Computed values

HSE06 predicts that three-coordinate N bonded to three C atoms in place of a dangling-bond Si near the boundary between SiO₂ and the ±(0001) faces of 4H-SiC (distance from interface 1 0.8 Å, within 4H-SiC, (0001) Si-face in contact with SiO₂) (remark: one site in one model) has a net spin moment (charge state -2) of 0.00 μB, a length of the N atom's shortest bond, to C (charge state -2) of 1.515 Å and an intrinsic atomic orbital (IAO) charge of the N atom (charge state -2) of -0.59 e.
HSE06 predicts that defect complex of an oxygen vacancy and an added chlorine atom near the a-SiO₂/a-InGaZnO₄ heterointerface (model 2) (at a depth of 1.2 Å in amorphous InGaZnO₄ from interface 1) (remark: one site in one model) has a net spin moment (charge state +1) of 0.00 μB, a length of the Cl atom's shortest bond, to Zn (charge state +1) of 2.278 Å and an intrinsic atomic orbital (IAO) charge of the Cl atom (charge state +1) of -0.44 e.